According to PBEsol, CsKO2Pd (space group C2/m, monoclinic) has an E_form of -1.02 eV per atom.